DFT results

Compound	Space group	Theory	Density of states within about 0.2 eV of the Fermi level [states/eV per atom]	Spin polarisation near the Fermi level [%]	Largest spin moment on one atom [μB]	experiment
corundum V2O3	R-3c	r²SCAN	0.500	100	1.659	ordered moment 1.2 μB (for V)